Computed values

bare Mo(110), C atom (bonded to 3 H and N; 5.1 Å above the adsorbate-free surface's top heavy atom; one of 4 alike) of intact adsorbed Sn(NMe2)4, coverage 0.89 per nm² / r2SCAN ΔSCF on r2SCAN+rVV10 geometries (remark: not checked against measurements; at best metastable, as a reacted form is lower) / initial-state C 1s binding-energy shift vs. C bound to 3 H and N in Sn(NMe2)4(g), with the adsorbate-free surface's work function added 0.81 eV
BBB adsorbed on Si-terminated IrSi(011) (axes b < a < c) / optB88-vdW//rev-vdW-DF2 (remark: the same calculation in rev-vdW-DF2 missed its lab check) / formation energy (reference species: BH3(g), H2(g)) -1.25 eV
rhombohedral bismuth(III) telluride, B_Bi / r2SCAN+rVV10 with HSE06 band edges (remark: a further charge may be stable; this method missed its lab check) / single stable charge state of the dopant 0.00 e
H interstitial near the Si(001) interface with HfO2, 2.2 Å into the amorphous HfO2 from interface 1, the upper (001) face of Si against HfO2, bonded to 1 O at charge +1, bonded to 1 Hf + 1 Si at charge -1 / HSE06 (remark: one site in one model; one charge is only metastable; its depth differs with its charge; this method missed its lab check; includes rebonding) / mass-weighted displacement ΔQ between charge states +1 and -1 9.7 amu^½ Å
InGaZnO4 quenched into the amorphous state at 3 K ps⁻¹, O atom (bonded to 1 In, 2 Ga and 1 Zn at 1.87 to 2.51 Å), defect-free, quenched sample 3 / HSE06 on r2SCAN geometries (remark: such values missed their lab check; a learned potential made the glass) / oxygen-17 quadrupolar coupling C_Q 3.95 MHz
Si(111) with one Cl on each top Si atom, etch step (*Si)3SiCl + HF(g) → (*Si)2SiClF + *SiH (HF breaking the Si-Si back bond), 1.15 nm² cell / r2SCAN+rVV10 / ZPVE correction to the adsorption energy before reaction 0.03 eV
gaseous Ga(OEt)2, name: diethoxogallium / ωB97M-V without VV10//ωB97X-D3(BJ) / dipole moment 2.23 D
hydroxylated monoclinic ZrO2 (-111) surface with a bridging OH density of 4.5 nm⁻², reaction Mo(MeCp)(CO)2(NO) → Mo(MeCp)(CO)(NO)* + CO (Mo(MeCp)(CO)2(NO) = dicarbonyl(methylcyclopentadienyl)(nitrosyl)molybdenum), 1.33 nm² cell, gas at 10 Pa / transition-state theory on optB88-vdW//r2SCAN+rVV10 (remark: r2SCAN+rVV10 missed its lab check on sticking probabilities; a lower path may exist) / common logarithm of the forward reaction rate coefficient (per second, from the adsorbed state) at 250 °C 4.0
fluorinated (-111) facet of m-HfO2 carrying 18.3 F per square nanometre, etch step *HfF5 + HCl(g) → *HfF5-Cl + H (on 1 F) (HCl splitting its H-Cl bond), 1.31 nm² cell / RPBE//r2SCAN+rVV10 (remark: not checked against measurements; the surface is metastable, as it has a lower form) / adsorption energy E_ads prior to reaction, with negative values for exothermic adsorption 0.27 eV
single O atom inserted into amorphous TaC, in one cell, at the highest saddle of the easiest endless path, with nearby atoms Ta 1.95, Ta 1.96, Ta 1.99 Å away, without zero-point energy / PBEsol on rescaled r2SCAN geometries (remark: not checked against measurements; the glass itself settled at a site, which makes this unsure; a most stable site has a host atom moved to another place, and a lower one may have been missed; for H in metallic glasses such barriers are mostly above the measured ones; a learned potential made the glass) / activation energy for diffusion 3.35 eV
NO on Ru(10-15), 1.35 nm² cell / rev-vdW-DF2 / mean adsorption energy per adsorbate at 11.8 per nm² (negative values mean binding) -2.66 eV / mean adsorption energy per adsorbate at 13.3 per nm² (negative values mean binding) -2.50 eV / mean adsorption energy per adsorbate at 14.8 per nm² (negative values mean binding) -2.36 eV / mean adsorption energy per adsorbate at 17.7 per nm² (negative values mean binding) -1.95 eV
AlMe2Cl adsorbed on α-cristobalite SiO2(101) with 4.9 Cl per nm², coverage 0.61 per nm², intact / r2SCAN+rVV10 (remark: not checked against measurements; at best metastable, as a reacted form is lower in r2SCAN+rVV10) / binding energy relative to ½ (Me2AlCl)2 in the gas phase (negative = more stable than the free molecule) 0.23 eV